Calculated properties

formula	symmetry	system	method	remark	surface energy σ [J/m^2]
Cu₃Al	P6₃/mmc	(0001) facet, thickness t = 8.4 Å	r2SCAN+D3(BJ)-ATM	-	1.74
Ag₃Cu₂Al₃	P3m1	(112̄0) facet, thickness t = 7.1 Å	PET-MAD-S 1.6 (machine-learned potential)	-	1.10
MgCdTe2	R3m	(11-20) surface, 9.2 Å film	r2SCAN meta-GGA	-	0.32
PdAsS	P2₁3	(001) facet, thickness t = 11.8 Å	GGA-PBEsol	-	0.55
Rb₂RuI₆	Fm3̄m	(111) facet, thickness t = 6.4 Å	GGA-PBEsol	-	0.07
YNbSi	P4/nmm	(100) facet, thickness t = 11.9 Å	HSE06 hybrid DFT	doubtful: it includes the strain energy of another functional's geometry	1.89
HfAuAg	P4/mmm	(110) facet, thickness t = 9.9 Å	vdW-DF	doubtful: it includes the strain energy of another functional's geometry	1.21
Pd₃CuIn₂	P4/mmm	(110) facet, thickness t = 9.2 Å	BEEF-vdW	doubtful: it includes the strain energy of another functional's geometry	0.78
HfTiSi	Pnma	(010) facet, thickness t = 7.3 Å	HSE06 hybrid DFT	doubtful: it includes the strain energy of another functional's geometry	2.36
CuCdGaS₃	Cm	(010) facet, thickness t = 3.8 Å	DFT-LDA	doubtful: it includes the strain energy of another functional's geometry	0.47
KInTe2	I4/mcm	(100) surface, 8.6 Å film	r2SCAN+SOC	-	0.19
TaGeSb	P4/nmm	(100) facet, thickness t = 9.3 Å	r2SCAN+SOC	doubtful: it includes the strain energy of another functional's geometry	1.52
AlSiP3	Pnma	(100) surface, 5.9 Å film	MACE-MPA-0 (machine-learned potential)	doubtful: the cells may differ in a second way, such as a distortion that only some of them made, so their differences needn't come from the stated change	0.36
Zr₂ZnIn	I4/mmm	(100) facet, thickness t = 10.8 Å	PET-OMat-S (machine-learned potential)	-	1.29
NiAl₅	P3̄m1	(112̄0) facet, thickness t = 4.2 Å	HSE06 hybrid DFT	doubtful: it includes the strain energy of another functional's geometry	1.26
Ta₅Mo₂	R3̄m	(0001) facet, thickness t = 6.5 Å	PET-MAD-S 1.6 (machine-learned potential)	-	3.50